{"formula": "dehydrated amorphous SiO2 with strained, exposed Si sites and 1.4 free OH/nm²", "case": "Cl atom (in Cl5Ta; bonded to Ta; Cl-Ta 2.26 Å) of reacted TaCl5 (inserted into a surface Si-O bond), coverage 0.69 per nm²", "xc": "r2SCAN ΔSCF on r2SCAN+rVV10 geometries", "remark": "not checked against measurements; one small patch, and a learned potential made the glass; the surface is metastable, as it has a lower form; other products may be lower", "Cl 2p3/2 binding energy minus the mean 2p3/2 binding energy of the inequivalent Cl atoms bonded to Ta in gaseous TaCl5 [eV]": -0.67, "initial-state part of the Cl 2p3/2 shift (relative to Cl bonded to Ta in gaseous TaCl5, the mean over its unlike such atoms) [eV]": 0.07, "final-state (screening) part of the Cl 2p3/2 shift (relative to Cl bonded to Ta in gaseous TaCl5, the mean over its unlike such atoms) [eV]": -0.74}